We ran HISS on Ti₃Cu₄Ge₂ [P6̄2m] and found that its near-Fermi-level density of states (DOS, window half-width ≈ 0.2 eV) is 0.338 states/eV per atom.
When the (110) facet of Ti₂CrAg [P4/mmm] (4.3 Å film) is calculated with DFT-r2SCAN, the near-Fermi-level density of states (DOS, window half-width ≈ 0.2 eV) is 0.971 states/eV per atom.
When the (001) facet of VGa₂Al₈ [P1̄] (6.9 Å film) is calculated with DFT-HSE06, the near-Fermi-level density of states (DOS, window half-width ≈ 0.2 eV) is 0.367 states/eV per atom.
When the (10-10) surface of Sr2Au3Al6 [P-62m] (6.9 Å film) is calculated with SG4 (remark: doubtful), the near-Fermi-level density of states (DOS, window half-width ≈ 0.2 eV) is 0.598 states/eV per atom.
We ran DFT-PBEsol on the (112̄0) facet of BaCu [R3̄m] (6.6 Å film) and found that its near-Fermi-level density of states (DOS, window half-width ≈ 0.2 eV) is 0.781 states/eV per atom.
We ran HSEsol on the (001) surface of ScPtIn2 [Cmcm] (7.6 Å film) and found that its near-Fermi-level density of states (DOS, window half-width ≈ 0.2 eV) is 0.437 states/eV per atom.
When the (010) facet of ZrCuGa [Pnma] (4.1 Å film) is calculated with r2SCAN+rVV10, the near-Fermi-level density of states (DOS, window half-width ≈ 0.2 eV) is 0.815 states/eV per atom.
We ran r2SCAN+rVV10 on the (010) facet of W₃Mo₂Ni [Amm2] (9.7 Å film) and found that its near-Fermi-level density of states (DOS, window half-width ≈ 0.2 eV) is 0.843 states/eV per atom.
We ran optPBE-vdW on PdAu2Zn6 [C2/m] and found that its near-Fermi-level density of states (DOS, window half-width ≈ 0.2 eV) is 0.208 states/eV per atom.
We ran HSEsol on the (101̄0) facet of SrPt₂CuSi₂ [P3̄m1] (10.8 Å film) (remark: doubtful) and found that its near-Fermi-level density of states (DOS, window half-width ≈ 0.2 eV) is 0.280 states/eV per atom.
We ran DFT-HSE06 on the (11-20) surface of Ti2InN [P63/mmc] (6.1 Å film) and found that its near-Fermi-level density of states (DOS, window half-width ≈ 0.2 eV) is 0.362 states/eV per atom.
When ScZr4N5 [I4/m] is calculated with DFT-HSE06, the near-Fermi-level density of states (DOS, window half-width ≈ 0.2 eV) is 0.232 states/eV per atom.
We ran DFT-r2SCAN on Mg₃La₄Y [P4/mmm] and found that its near-Fermi-level density of states (DOS, window half-width ≈ 0.2 eV) is 1.184 states/eV per atom.
We ran DFT-HSE06 on U₂SbN₂ [I4/mmm] and found that its near-Fermi-level density of states (DOS, window half-width ≈ 0.2 eV) is 0.424 states/eV per atom, its spin polarisation near the Fermi level is 83.40 % and its largest local magnetic moment (spin contribution) is 1.303 μB.
We ran LDA (VWN) on Mo₂Zn [P3̄m1] and found that its near-Fermi-level density of states (DOS, window half-width ≈ 0.2 eV) is 0.397 states/eV per atom and its avg. Fermi velocity vF is 5.695 10⁵ m/s.
We ran DFT-PBEsol on the (101̄0) facet of Co₂Ag [P3̄m1] (9.1 Å film) and found that its near-Fermi-level density of states (DOS, window half-width ≈ 0.2 eV) is 0.883 states/eV per atom, its spin polarisation near the Fermi level is -61.04 % and its largest local magnetic moment (spin contribution) is 1.858 μB.
When the (10-10) surface of Ta4Nb5 [P-3m1] (16.1 Å film) is calculated with r2SCAN+SOC, the near-Fermi-level density of states (DOS, window half-width ≈ 0.2 eV) is 1.331 states/eV per atom.
When the (001) facet of IrNiO₄ [P2/c] (5.0 Å film) is calculated with DFT-PBEsol, the near-Fermi-level density of states (DOS, window half-width ≈ 0.2 eV) is 0.566 states/eV per atom and the largest local magnetic moment (spin contribution) is 0.000 μB.
When CaCuIn [P6̄2m] is calculated with DFT (LDA), the near-Fermi-level density of states (DOS, window half-width ≈ 0.2 eV) is 0.551 states/eV per atom.
When the (100) facet of MgAgCu₂ [I4̄m2] (9.6 Å film) is calculated with DFT (LDA), the near-Fermi-level density of states (DOS, window half-width ≈ 0.2 eV) is 0.398 states/eV per atom.
When the (101̄1) facet of Ag₂CuAl₂ [R3̄m] (9.9 Å film) is calculated with DFT-HSE06, the near-Fermi-level density of states (DOS, window half-width ≈ 0.2 eV) is 0.279 states/eV per atom.
We ran r2SCAN+rVV10 on BaBi₃ [Pm3̄m] and found that its near-Fermi-level density of states (DOS, window half-width ≈ 0.2 eV) is 0.598 states/eV per atom.
We ran DFT-PBEsol on the (110) facet of Nb₆CP₂ [C2/m] (12.7 Å film) and found that its near-Fermi-level density of states (DOS, window half-width ≈ 0.2 eV) is 0.682 states/eV per atom.
We ran DFT-PBEsol on the (100) facet of LuPd₂Si [Pnma] (3.6 Å film) and found that its near-Fermi-level density of states (DOS, window half-width ≈ 0.2 eV) is 0.663 states/eV per atom.
When the (101̄1) facet of V₆WO₁₂ [R3̄] (11.2 Å film) is calculated with r2SCAN+rVV10, the near-Fermi-level density of states (DOS, window half-width ≈ 0.2 eV) is 0.226 states/eV per atom, the spin polarisation near the Fermi level is 100 % and the largest local magnetic moment (spin contribution) is 1.698 μB.
We ran DFT (LDA) on MnNi₂Zn [Fm3̄m] and found that its near-Fermi-level density of states (DOS, window half-width ≈ 0.2 eV) is 0.723 states/eV per atom, its avg. Fermi velocity vF is 3.788 10⁵ m/s, its spin polarisation near the Fermi level is -35.74 % and its largest local magnetic moment (spin contribution) is 3.121 μB.
We ran DFT-HSE06 on the (100) facet of HfTa₂Nb₂C₅ [C2/m] (10.6 Å film) and found that its near-Fermi-level density of states (DOS, window half-width ≈ 0.2 eV) is 0.273 states/eV per atom.
We ran DFT-r2SCAN on the (101̄1) facet of W₄Ni₉ [R3̄m] (3.9 Å film) and found that its near-Fermi-level density of states (DOS, window half-width ≈ 0.2 eV) is 1.298 states/eV per atom.
When the (101) facet of Zr₄NiGa [P4/mcc] (8.2 Å film) is calculated with DFT (LDA), the near-Fermi-level density of states (DOS, window half-width ≈ 0.2 eV) is 1.133 states/eV per atom.
When the (11-20) surface of Ir2RhCo3 [P3m1] (6.6 Å film) is calculated with DFT-HSE06, the near-Fermi-level density of states (DOS, window half-width ≈ 0.2 eV) is 0.385 states/eV per atom, the spin polarisation near the Fermi level is 5.28 % and the largest local magnetic moment (spin contribution) is 2.330 μB.
When CaGa4 [C2/m] is calculated with r2SCAN+SOC, the near-Fermi-level density of states (DOS, window half-width ≈ 0.2 eV) is 0.146 states/eV per atom.
We ran DFT-r2SCAN on the (101) facet of Ti₃Fe₂Al [P4/mmm] (11.1 Å film) and found that its near-Fermi-level density of states (DOS, window half-width ≈ 0.2 eV) is 0.493 states/eV per atom.